DFT results

Within DFT-r2SCAN, NiAs-type BaO in P63/mmc (-0.8% biaxial strain in the (11-20) plane) is found to have a calculated smallest direct gap of 2.905 eV. In the lab, unstrained BaO (NaCl type, Fm-3m) shows a smallest direct gap of 3.98 eV (single crystal, 2 K, direct gap at X point).
Within MACE-MPA-0 (machine-learned potential), Pt3BiSb2 in Cmcm is found to have a shear modulus (Hill average) of 32.08 GPa, a Young's modulus (Hill average) of 88.21 GPa, a Poisson's ratio (Hill average) of 0.375, a longitudinal speed of sound in a polycrystal of 3.515 km/s, a transverse speed of sound in a polycrystal of 1.573 km/s and an elastic Debye temperature of 188.1 K.
Within vdW-DF-C09, Hg4SSe2Te in R3m, #160 (remark: doubtful: it includes the strain energy of another functional's geometry) is found to have a formation energy of -0.2 eV per atom.
Within DFT-r2SCAN, Ti3Sn in Pm-3m, #221 (in the Sc3Sn lattice) is found to have a calculated band gap of 0.0 eV.
Within DFT-HSE06, SrZrN2 in I-42d, #122 (at 6 GPa) is found to have a calculated band gap of 3.3 eV.
In4Al2Sb3As3 in P-4m2, #115 ((001) biaxial strain, ε = -2.4%) was studied in DFT-HSE06, where its calculated band gap equals 0.4 eV.
HoCoC in P4_2/mmc, #131 (at 2.5 GPa) was studied in PBEsol+SOC, where its net magnetic moment equals 1.4 μB per atom.
MoNi4 in I4/m, #87 ([110] axis strained uniaxially by +0.75%) was studied in PET-OMat-S (machine-learned potential), where its energy relative to the unstrained cell equals 0.386 meV/atom and its uniaxial stress, positive in tension equals 1.465 GPa.
Within DFT-PBEsol, BC8 Si ([110] axis strained uniaxially by +3%) is found to have an energy relative to the unstrained cell of 7.550 meV/atom and a uniaxial stress, positive in tension of 4.373 GPa.
Within DFT-r2SCAN, Na2PtC6N6 in P-31m, #162 ((0001) biaxial strain, ε = +1%) is found to have an energy relative to the unstrained cell of 0.079 meV/atom and a mean in-plane stress, positive in tension of 0.219 GPa.
Within DFT-HSE06, Mg2Sc2Pt3 in R-3m (+3% biaxial strain in the (0001) plane) is found to have a calculated band gap of 0.0 eV.
Within mBEEF, HfWNbC3 in P3m1, #156 is found to have a formation energy of -0.5 eV per atom.